## thermal ALD of CoSi2 on Si-terminated CoSi2(111) from Co(acac)3, then Si2H6, doses: 10 Pa for 2 s then 100 Pa for 10 s, with 5 s purges, acac: acetylacetonate
a mean-field microkinetic model on rev-vdW-DF2 (worse than guessing on published processes) results
remark: this model missed its lab check; growth from the precursor alone may be false; the model has no sink for the precursor's carbon, so any that stays limits growth; no growth of CoSi2, with solid SiO2 favoured; that may be false, as this functional puts deposition too far uphill; not yet steady
net per-cycle Co growth at 400 °C: 0.011 atoms/nm²
net per-cycle Si growth at 400 °C: 0.022 atoms/nm²

## thermal ALD of CoSi on Co/Si-terminated CoSi(100) from CoCl2, then SiCl4, then H2, doses: 10 Pa for 2 s then 100 Pa for 10 s then 100 Pa for 10 s, with 5 s purges
a mean-field microkinetic model on rev-vdW-DF2 (worse than guessing on published processes) results
remark: this model missed its lab check; growth from the precursor alone may be false; some by-products' volatility is assumed; whether it grows is reversed if a metal atom can join or leave the film with one halogen; self-limited growth, off the film's composition; growth may be false, as a reactant would probably just condense
net per-cycle Co growth at 200 °C: 3.7 atoms/nm²
net per-cycle Si growth at 200 °C: 1.8 atoms/nm²